DFT results

| compound | space group | case | method | remark | result |
|---|---|---|---|---|---|
| Nb₂Ba₆O₁₁ | No. 1 | conduction electrons | r2SCAN + SOC | - | maximum power factor per unit relaxation time (PF/τ) at 300 K 6.9 ×10¹⁰ W/(m K² s); maximum power factor per unit relaxation time (PF/τ) at 600 K 9.9 ×10¹⁰ W/(m K² s); maximum power factor per unit relaxation time (PF/τ) at 900 K 9.7 ×10¹⁰ W/(m K² s) |
| LaHO | P4/nmm | electrons | r2SCAN + SOC | - | (S²σ/τ)_max at T = 600 K subject to abs(S) ≥ 100 μV/K 13 ×10¹⁰ W/(m K² s) |
| Ca4Bi2O | I4/mmm | holes | r2SCAN + SOC | The undoped crystal's own electrons and holes change the coefficient by 10 μV/K or more up to 10¹⁸ per cm³ at 900 K, and the second set's often at heavier doping and lower temperature too. Those values hang on the gap, and on giving electrons and holes the same relaxation time. r2SCAN usually makes a gap too narrow. HSE06 gives these bands a gap of 0.87 eV | maximum power factor per unit relaxation time (PF/τ) at 900 K 20 ×10¹⁰ W/(m K² s) |
| SrGeO₃ | No. 2 | p-type conduction | HSE06 hybrid DFT | The holes are so heavy that they may hop rather than move in bands, which the calculation assumes | maximum power factor per unit relaxation time (PF/τ) at 600 K 6.5 ×10¹⁰ W/(m K² s); maximum power factor per unit relaxation time (PF/τ) at 900 K 6.2 ×10¹⁰ W/(m K² s) |
| Al₂SrSe₄ | No. 66 | conduction electrons | r2SCAN + SOC | - | maximum power factor per unit relaxation time (PF/τ) at 600 K 36 ×10¹⁰ W/(m K² s); maximum power factor per unit relaxation time (PF/τ) at 900 K 51 ×10¹⁰ W/(m K² s) |
| Ba₂BN₂F | No. 62 | p-type conduction | r2SCAN + SOC | - | maximum power factor per unit relaxation time (PF/τ) at 900 K 27 ×10¹⁰ W/(m K² s) |
| Sn₂Mg₂Ba | No. 129 | p-type conduction | r2SCAN + SOC | The undoped crystal's own electrons and holes change the coefficient by 10 μV/K or more up to 10²¹ per cm³ at 300 K, up to 10²¹ at 600 K and up to 10²¹ at 900 K, and the second set's often at heavier doping and lower temperature too. Those values, of which some even have their sign reversed, hang on the overlap, and on giving electrons and holes the same relaxation time. r2SCAN can close a real gap. HSE06 gives these bands no gap | maximum power factor per unit relaxation time (PF/τ) at 600 K 0.11 ×10¹⁰ W/(m K² s) |
| Ag3SbSe4 | I-42m | holes | HSE06 + SOC | - | maximum power factor per unit relaxation time (PF/τ) at 300 K 10 ×10¹⁰ W/(m K² s); maximum power factor per unit relaxation time (PF/τ) at 600 K 36 ×10¹⁰ W/(m K² s); maximum power factor per unit relaxation time (PF/τ) at 900 K 61 ×10¹⁰ W/(m K² s) |
| CuGeIrS₄ | No. 74 | p-type conduction | HSE06 + SOC | - | maximum power factor per unit relaxation time (PF/τ) at 300 K 13 ×10¹⁰ W/(m K² s); maximum power factor per unit relaxation time (PF/τ) at 600 K 30 ×10¹⁰ W/(m K² s); maximum power factor per unit relaxation time (PF/τ) at 900 K 41 ×10¹⁰ W/(m K² s) |
| GeAs₄Se₇ | No. 164 | conduction electrons | r2SCAN + SOC | The undoped crystal's own electrons and holes change the coefficient by 10 μV/K or more up to 10¹⁸ per cm³ at 600 K and up to 10¹⁹ at 900 K, and the second set's often at heavier doping and lower temperature too. Those values hang on the gap, and on giving electrons and holes the same relaxation time. r2SCAN usually makes a gap too narrow. HSE06 gives these bands a gap of 0.66 eV | (S²σ/τ)_max at T = 300 K subject to abs(S) ≥ 100 μV/K 2.3 ×10¹⁰ W/(m K² s) |
| ordered SnTe₀.₂Se₀.₈ | No. 12 | conduction electrons | HSE06 + SOC | - | (S²σ/τ)_max at T = 600 K subject to abs(S) ≥ 100 μV/K 41 ×10¹⁰ W/(m K² s) |
| fibrous red P | - | p-type conduction | HSE06 + SOC | - | maximum power factor per unit relaxation time (PF/τ) at 600 K 19 ×10¹⁰ W/(m K² s); maximum power factor per unit relaxation time (PF/τ) at 900 K 25 ×10¹⁰ W/(m K² s) |
| Sb2Se3 | P21/m | electrons | HSE06 + SOC | - | maximum power factor per unit relaxation time (PF/τ) at 900 K 40 ×10¹⁰ W/(m K² s) |
| In₄Se₃ | No. 58 | conduction electrons | r2SCAN + SOC | The undoped crystal's own electrons and holes change the coefficient by 10 μV/K or more up to 10¹⁸ per cm³ at 600 K and up to 10¹⁹ at 900 K, and the second set's often at heavier doping and lower temperature too. Those values hang on the gap, and on giving electrons and holes the same relaxation time. r2SCAN usually makes a gap too narrow. HSE06 gives these bands a gap of 0.59 eV | maximum power factor per unit relaxation time (PF/τ) at 300 K 5.5 ×10¹⁰ W/(m K² s); maximum power factor per unit relaxation time (PF/τ) at 600 K 18 ×10¹⁰ W/(m K² s); maximum power factor per unit relaxation time (PF/τ) at 900 K 34 ×10¹⁰ W/(m K² s) |
| Bi2TeI | R-3m | electrons | r2SCAN + SOC | The undoped crystal's own electrons and holes change the coefficient by 10 μV/K or more up to 10²⁰ per cm³ at 300 K, up to 10²⁰ at 600 K and up to 10²⁰ at 900 K, and the second set's often at heavier doping and lower temperature too. Those values hang on the overlap, and on giving electrons and holes the same relaxation time. r2SCAN can close a real gap. HSE06 gives these bands no gap | maximum power factor per unit relaxation time (PF/τ) at 300 K 2.7 ×10¹⁰ W/(m K² s); maximum power factor per unit relaxation time (PF/τ) at 600 K 2.8 ×10¹⁰ W/(m K² s); maximum power factor per unit relaxation time (PF/τ) at 900 K 5.7 ×10¹⁰ W/(m K² s) |
| Bi₂BaO₆ | No. 162 | p-type conduction | HSE06 + SOC | - | maximum power factor per unit relaxation time (PF/τ) at 600 K 29 ×10¹⁰ W/(m K² s); maximum power factor per unit relaxation time (PF/τ) at 900 K 28 ×10¹⁰ W/(m K² s) |